Computed values

r2SCAN+rVV10 predicts that Rh on In's site in In3AlAs4 [P-43m] (an ordered alloy) (remark: this charge state isn't settled) has a Bader charge of the Rh atom in charge state 0 of 0.01 e and a Bader charge of the Rh atom in charge state -1 of 0.02 e. r2SCAN+rVV10 gives a Ga atom (bonded to 3 C, and to As of the surface) of intact adsorbed GaMe3 on bare GaAs(110) (coverage 0.74 per nm²) (remark: at best metastable, as a reacted form is lower) a minimum bond distance r$_{min}$(Ga–C) of 1.96 angstrom, a length of the longest gallium–carbon bond of 2.01 angstrom, a d(Ga–As_surf) of 2.68 angstrom and a vertical distance above the highest heavy atom of the adsorbate-free surface of 2.0 angstrom. HSE06 ΔSCF on r2SCAN geometries predicts that the vacancy–gallium complex (V$_{Mg}$–Ga$_{Mg}$) in MgO (charge -1, atom: O with 5 Mg at 1.98 to 2.05 Å, 2.2 Å from the defect) (remark: such values missed their lab check) has an O 1s core-level shift (CLS) referenced to the ideal bulk crystal of -1.12 eV. LAK on r2SCAN geometries gives an O atom (neighbours Ga at 1.82 Å (which has 5 O), In at 2.09 Å (5 O), In at 2.31 Å (6 O); 2.55 Å from the defect) at interstitial H (charge -1; as H on metal; nearest metals Ga at 1.7 Å, In at 1.9 Å, Ga at 3.0 Å, In at 3.2 Å and In at 3.4 Å) in amorphous In-Ga-O with In:Ga = 2:1 (remark: such values missed their lab check; a learned potential made the glass; the structure isn't a minimum in HSE06; usually not the lowest form at this charge) a ¹⁷O NMR quadrupolar coupling parameter C_Q of 5.04 MHz and an electric field gradient asymmetry parameter of 0.36. HSE06 ΔSCF on r2SCAN+rVV10 geometries predicts that a C atom (in C4H10AlO; bonded to 3 H and Al) of reacted AlMe2(OiPr) (split into C4H10AlO (on Ga and O) and CH3 (on Ga)) on bare β-Ga2O3(010) (coverage 0.73 per nm²) (remark: its lab check passed, but had no case like this; the surface is metastable, as it has a lower form; other products may be lower) has a BE(C 1s) relative to E$_{vac}$ of the surface prior to adsorption (single-line experimental calibration) of 288.71 eV. r2SCAN molecular dynamics gives a lattice Ga atom given an initial recoil energy in hexagonal GaN [P6$_3$mc] (B4 (wurtzite) structure, knock-on atom with 4 bonds to N, 192-atom box at 0 K, knock-on direction [-0.73 1 -0.27 -0.28], 43° from aiming at a first neighbour, N atom at forward distance 3.6 Å and lateral offset 1.0 Å) a maximum kinetic energy of any atom other than the PKA at a recoil energy of 11.9 eV of 1.6 eV, a maximum kinetic energy of any atom other than the PKA at a recoil energy of 14.3 eV of 2.1 eV, a maximum kinetic energy of any atom other than the PKA at a recoil energy of 17.2 eV of 2.6 eV, a maximum kinetic energy of any atom other than the PKA at a recoil energy of 20.6 eV of 3.2 eV, a maximum kinetic energy of any atom other than the PKA at a recoil energy of 24.8 eV of 3.9 eV and a maximum kinetic energy of any atom other than the PKA at a recoil energy of 29.7 eV of 4.7 eV. HSE06 ΔSCF on r2SCAN geometries predicts that a Zn atom (with a share of the trapped electrons; neighbours O at 1.85 and 2.19 Å; nearest metal Ga at 2.41 Å; 3.82 Å from the defect) at interstitial H (charge -1; as a hydroxyl; nearest metals Zn at 2.4 Å, Ga at 2.5 Å, Ga at 2.6 Å, Zn at 2.7 Å and Ga at 3.0 Å) in amorphous Ga-Zn-O with Ga:Zn = 1:1 (remark: not checked against measurements; a learned potential made the glass; metals trap two of the electrons; includes a lasting rearrangement of the glass; without the cell's charged background, about 0.2 eV higher per unit of positive charge) has a ΔE$_B$(Zn 2p) with respect to the pristine-film Zn average of 0.16 eV. PBEsol on r2SCAN geometries gives Zr on Mo's site in Mo3Si [Pm-3n] (remark: not checked against measurements) a Zr impurity formation energy, referenced to bulk Zr and bulk Mo of -0.11 eV. r2SCAN+rVV10 gives a supported Au cluster (5 atoms) on clean TiO$_2$(110) in the rutile structure (unreacted with the surface) (remark: this method missed its lab check; depends on the slab's thickness) an energy difference between heaped or upright and flat-lying structures (former minus latter) of 0.33 eV. DFT-HSE06 gives Al_In near the a-Al$_2$O$_3$/a-In$_3$GaZn$_2$O$_8$ interface (3.1 Å into the amorphous In3GaZn2O8 from interface 1, at a site bonded to 4 O, Fermi level at the VBM of amorphous In3GaZn2O8, against fcc Al and tetragonal In) (remark: one site in one model; includes a wider rearrangement of the stack; a hybrid's energy for a metal is a doubtful reference; not checked against measurements) an E^f (q = 0) of -3.65 eV. DFT-r2SCAN gives Zn on Hf's site near the interface of amorphous HfO2 on amorphous InGaZnO4 (0.5 Å into the amorphous HfO2 from interface 2, at a site bonded to 8 O, Fermi level at the VBM of amorphous InGaZnO4, against hcp Zn and hcp Hf) (remark: one site in one model; not converged with the cell's size; not checked against measurements) an E^f (q = 0) of 9.61 eV. DFT-r2SCAN predicts that an O atom (bonded to 4 Zn at 1.89 to 2.34 Å) in amorphous Ga-Zn-O with Ga:Zn = 1:5 (pristine, quenched model 3) (remark: such values missed their lab check; a learned potential made the glass) has a ¹⁷O NMR quadrupolar coupling parameter C_Q of 1.99 MHz and an electric field gradient asymmetry parameter of 0.27.